Computed values

When Zr₃BrCl₇ in P3m1 is calculated with r2SCAN+rVV10, the formation energy from the elements is -2.0 eV/atom.
When FrGa(SO4)2 in P-3 is calculated with r2SCAN, the formation energy from the elements is -1.8 eV/atom.
We ran r2SCAN on Mg₂Zr₂C in R-3m and found that its formation energy from the elements is -0.4 eV/atom.
We ran r2SCAN+rVV10 on BaPb₂Sn₃Se₆ in C2/m and found that its formation energy from the elements is -0.8 eV/atom.
We ran r2SCAN on La3Cu4Au2 in C2/m and found that its formation energy from the elements is -0.5 eV/atom.
We ran r2SCAN on K₃AcNb₂O₈ in P-3m1 and found that its formation energy from the elements is -2.8 eV/atom.
We ran r2SCAN on Cu₂AuGe in Pnma and found that its formation energy from the elements is 0.1 eV/atom.
When BiAlS₂ in P2/c is calculated with r2SCAN, the formation energy from the elements is -0.9 eV/atom.